{"compound": "tantalum iron boride TaFeB4", "space_group": "P6/mmm, no. 191", "system": "(11-20) surface, t_film = 6.2 Å", "method": "PBEsol+SOC", "remark": "doubtful: it includes the strain energy of another functional's geometry", "surface energy [J/m2]": 2.96}
{"compound": "TaNbN", "space_group": "P21/m", "system": "(001) surface, 10.8 Å film", "method": "vdW-DF3-opt1", "surface energy [J/m2]": 3.25}
{"compound": "calcium cobalt palladium germanide CaCoPdGe2", "space_group": "I-4m2, no. 119", "system": "(100) surface, t_film = 6.1 Å", "method": "DFT-r2SCAN", "remark": "doubtful: it includes the strain energy of another functional's geometry", "surface energy [J/m2]": 1.31}
{"compound": "Fe6Ga", "space_group": "R-3m", "system": "(0001) surface, 11.4 Å film", "method": "DFT-HSE06", "remark": "doubtful: it includes the strain energy of another functional's geometry", "surface energy [J/m2]": 2.53}
{"compound": "cadmium oxide CdO", "space_group": "I4/m, no. 87", "system": "(100) surface, t_film = 9.0 Å", "method": "DFT-r2SCAN", "surface energy [J/m2]": 0.42, "experiment": "CdO (Fm-3m): mean surface energy = 0.5 J/m² (rough surface enthalpy from heat of dissolution of powder, heat of solution calorimetry)"}
{"compound": "hcp Ba", "space_group": "P63/mmc", "system": "(10-10) surface, 15.0 Å film", "method": "HSE03", "remark": "doubtful: it includes the strain energy of another functional's geometry", "surface energy [J/m2]": 0.34}
{"compound": "IrPTe(001) surface", "space_group": "P213, no. 198", "system": "t_film = 6.0 Å", "method": "HISS", "remark": "doubtful: it includes the strain energy of another functional's geometry", "surface energy [J/m2]": 1.29}
{"compound": "LaRhNiSnSb(100) surface", "space_group": "P4/nmm, no. 129", "system": "t_film = 8.8 Å", "method": "r²SCAN+rVV10", "remark": "doubtful: it includes the strain energy of another functional's geometry", "surface energy [J/m2]": 1.30}